{"formula": "scheelite NbLuO₄", "sg": "I4₁/a", "xc": "r2SCAN+rVV10", "remark": "doubtful", "average electron effective mass [m₀]": 2.31}
{"formula": "CdCaSrI₆", "sg": "P312", "xc": "r2SCAN+D4", "remark": "doubtful", "average electron effective mass [m₀]": 0.48}
{"formula": "Y3H3I2ClBr3", "sg": "Cm", "xc": "rVV10", "remark": "doubtful", "average electron effective mass [m₀]": 0.96}
{"formula": "AgCu₃Si₂Se₆", "sg": "P1", "xc": "DFT-PBEsol", "average electron effective mass [m₀]": 0.08}